Computed values

Calculations on GdCuS₂ [P2₁/c] with PBE+U yield a net magnetization of 0.00 μB/atom.
With AM05+U, we obtain for CoNi2WO6 [R3] a net magnetization of 0.30 μB/atom.
Calculations on ordered CoSi₀.₅Ge₀.₅ [P4/mmm] (uniaxially strained by +2% along [110], zero transverse strain) with LDA (VWN) yield a net magnetization of 0.25 μB/atom.
Calculations on CsMnAs [P4/nmm] with r²SCAN yield a net magnetization of 0.00 μB/atom.
With PBEsol, we obtain for MnRhSi [Pnma] a net magnetization of 1.11 μB/atom.
Calculations on CdMnSSe [Cm] (+2.4% shear strain between [010] and [001]) with r²SCAN yield a net magnetization of 0.00 μB/atom.
With PBE, we obtain for Mn₂ZrPbO₆ [R3] a net magnetization of 0.20 μB/atom.
With PBE, we obtain for cubic double perovskite CoPb₂TeO₆ (remark: not the ground state) a net magnetization of 0.30 μB/atom.